Calculated properties

1. MnN4Pu2Sr (Cmcm): r²SCAN electron band mass 9.90 m0
2. InLiSSe (I2_12_12_1): r²SCAN electron mass parallel to the a-axis 0.29 m0, electron effective mass me* along the b direction 0.30 m0, electron m* (∥ c) 0.32 m0
3. CsCuF6 (R-3m): HSE06 calculated minimum direct band gap 2.83 eV, calculated band gap with SOC 2.74 eV
4. F8La2Sn (C2/m): r²SCAN number of electrons in occupied 5d states per La atom 0.9, centre of gravity of the occupied La 5d states with respect to the top of the valence band -4.30 eV, number of electrons in occupied 4f states per La atom 0.2, centre of gravity of the occupied La 4f states with respect to the top of the valence band -3.54 eV, number of electrons in occupied 5s states per Sn atom 1.9, centre of gravity of the occupied Sn 5s states with respect to the top of the valence band -2.97 eV
5. Pm3S6Tm (R-3): r²SCAN+rVV10 (remark: 4f levels left out) calculated minimum direct band gap 3.02 eV
6. Co5FeNi2 (I4/mmm): r²SCAN bulk modulus B0 206 GPa
7. F2Ra2Te (I4/mmm): r²SCAN+rVV10 formation energy per atom -3.3 eV per atom
8. As2CoSr (Cmcm): r²SCAN cell volume per atom 20 Å³ per atom
9. Br8Cs3Cu2Tl (P-3m1): r²SCAN+rVV10 cell volume per atom 35 Å³ per atom
10. C2H2N4O12 (P2_1/c): r²SCAN+rVV10 electron band mass 8.10 m0
11. In6NiSr (P4/mmm): r²SCAN Sr-4d N(EF) per eV per Sr atom 0.29, Ni-3d N(EF) per eV per Ni atom 0.33, In-5s N(EF) per eV per In atom 0.054, In-5p N(EF) per eV per In atom 0.27
12. Li6SeO6 (R-3): r²SCAN calculated minimum direct band gap 3.64 eV
13. Rh2SbTe (P-6m2): r²SCAN stiffness matrix element C11 204 GPa, stiffness matrix element C12 127 GPa, stiffness matrix element C13 100 GPa, stiffness matrix element C33 233 GPa, stiffness matrix element C44 58.3 GPa
14. Co2Y2Zn (Immm): r²SCAN magnetization M 0.4 μB/atom
15. N2Pu2Te (I4/mmm): r²SCAN reflection dip wavelength λ_dip 560 nm, minimum reflectance of the dip 29 %
16. Ca2CoGa4Ge2 (I4/mmm): r²SCAN Re(ε) at 633 nm 5.4, ε2 at 633 nm 21
17. Al3AuSr2 (Fmmm): r²SCAN plasma energy ħω_p 3.68 eV, root-mean-square Fermi velocity 5.14 ×10⁵ m/s, electrical resistivity times electron MFP 20.6 ×10⁻¹⁶ Ω m², lowest free-carrier plasma energy 2.90 eV, largest intraband plasma frequency 4.12 eV, ρ0λ along the best axis 17.8 ×10⁻¹⁶ Ω m²
18. Cs2Pt3S6U (Fmmm): r²SCAN+rVV10 U magnetic moment 1.83 Bohr magnetons
19. Ba3CrN4 (Pnma): r²SCAN cell volume per atom 18 Å³ per atom
20. FeIr4 (I4/m): r²SCAN distance between the nearest iron and iridium atoms 2.68 Å
21. AuIRb2 (R-3m): r²SCAN+rVV10 m* of holes parallel to the (001) plane 3.1 m0, c-axis hole effective mass 19 m0
22. MnUSe3 (Cmcm): HSE06 calculated band-gap energy 1.1 eV
23. boussingaultite ((NH4)2Mg(SO4)2·6H2O): r²SCAN+rVV10 mean net atomic charge of N from Bader analysis -1.20 e, mean net atomic charge of H from Bader analysis 0.59 e, mean net atomic charge of Mg from Bader analysis 1.78 e, mean net atomic charge of S from Bader analysis 4.07 e, mean net atomic charge of O from Bader analysis -1.38 e
24. Ca2Rh4PdAs3 (P-4m2): r²SCAN calculated band-gap energy 0.0 eV